Q: What does DFT-PBEsol give for FeNiB in Fmmm (-1.5% (100) biaxial strain)?
A: The longest distance from Ni to its first shell of neighbours is 2.092 Å and the strain normal to the (100) plane is 1.514 %.

Task: estimate the DFT-PBE result for La₄PdNiO₈ in C2/m (P = 4.5 GPa) (remark: not the ground state).
Answer: longest distance from Ni to its first shell of neighbours 2.187 Å and change in volume -5.553 %

Task: estimate the DFT-PBEsol result for Ni5Ga3 in Cmmm (+2% uniaxial strain along [001]).
Answer: longest distance from Ni to its first shell of neighbours 2.650 Å and mean transverse strain -0.699 %

Task: estimate the DFT-PBE result for Co3Ni2Si10 in C2/m (-3% uniaxial strain along [010]).
Answer: longest distance from Ni to its first shell of neighbours 2.360 Å and mean transverse strain 0.997 %

Task: estimate the DFT-PBEsol result for RuNi₃Ge₃Si in Pm (+1.2% (001) biaxial strain).
Answer: longest distance from Ni to its first shell of neighbours 2.904 Å and strain normal to the (001) plane -1.133 %

Task: estimate the DFT-PBE result for PdNiGe₂ in Pmn2₁ (uniaxially strained by -0.5% along [001]).
Answer: longest distance from Ni to its first shell of neighbours 2.949 Å and mean transverse strain 0.173 %

Q: What does DFT-PBEsol give for FeNiB₂ in Pmn2₁ (+2% (001) biaxial strain)?
A: The longest distance from Ni to its first shell of neighbours is 2.219 Å and the strain normal to the (001) plane is -1.529 %.

Task: estimate the DFT-PBEsol result for Pt₂Ni₂GeSi₃ in Pm (-0.8% (001) biaxial strain).
Answer: longest distance from Ni to its first shell of neighbours 2.947 Å and strain normal to the (001) plane 0.886 %

Task: estimate the DFT-PBEsol result for NiCoPt₂ in Cmmm (-2% (010) biaxial strain).
Answer: longest distance from Ni to its first shell of neighbours 2.619 Å and strain normal to the (010) plane 2.322 %

Task: estimate the DFT-PBE result for Ni3Ga2Sn2 in Cm (+1% uniaxial strain along [100]).
Answer: longest distance from Ni to its first shell of neighbours 2.812 Å and mean transverse strain -0.341 %

Q: What does DFT-r2SCAN give for CoNi₂Si₆ in Immm (P = 10 GPa)?
A: The longest distance from Ni to its first shell of neighbours is 2.289 Å and the change in volume is -4.715 %.

Task: estimate the DFT-PBE result for PdNi₃Si₄ in Pm (uniaxially strained by +0.5% along [100]).
Answer: longest distance from Ni to its first shell of neighbours 2.784 Å and mean transverse strain -0.155 %

Task: estimate the DFT-PBE result for PdNiGeSi in Pmc2₁ (-1% (001) biaxial strain).
Answer: longest distance from Ni to its first shell of neighbours 2.473 Å and strain normal to the (001) plane 1.089 %

Task: estimate the DFT-PBE result for MnP-type NiGe.
Answer: longest distance from Ni to its first shell of neighbours 2.826 Å

Task: estimate the DFT-PBEsol result for Ni₄GeSi₃ in Pm (-2.4% (001) biaxial strain).
Answer: longest distance from Ni to its first shell of neighbours 2.776 Å and strain normal to the (001) plane 2.787 %

Task: estimate the DFT-PBE result for IrNi₇Ge₂Si₆ in Pm (+2% (001) biaxial strain).
Answer: longest distance from Ni to its first shell of neighbours 2.906 Å and strain normal to the (001) plane -1.971 %

Q: What does DFT-PBEsol give for NiAl2 in C2/m (-0.75% biaxial strain in the (001) plane)?
A: The longest distance from Ni to its first shell of neighbours is 2.815 Å and the strain normal to the (001) plane is 0.664 %.

Q: What does DFT-PBE give for PtNiGeSi in Pm (-2% (010) biaxial strain)?
A: The longest distance from Ni to its first shell of neighbours is 2.900 Å and the strain normal to the (010) plane is 2.367 %.